Simulation summary

crystal & case & theory & remark & initial-state O 1s binding-energy shift (relative to its element's mean in the defect-free film) [eV] & initial-state O 1s binding-energy shift (relative to the same atom without the defect) [eV] \\
\hline
am-InGaZnO4 & O atom (bonded to 2 In, 1 Ga and 1 Zn; 3.32 Å from the defect) at an O vacancy holding one H (charge -1; as H on metal; the missing O was bonded to 1 In, 1 Ga and 1 Zn; nearest metals In at 1.5 Å, Ga at 1.6 Å, Ga at 2.6 Å, Ga at 3.5 Å and Ga at 3.6 Å) & DFT-r2SCAN & not checked against measurements; a learned potential made the glass; the structure isn't a minimum in HSE06; metals trap two of the electrons, and in HSE06 such forms are almost never as stable as charge +1; without the cell's charged background, about 0.2 eV higher per unit of positive charge; with the core hole its sign may differ & -0.04 & -0.09 \\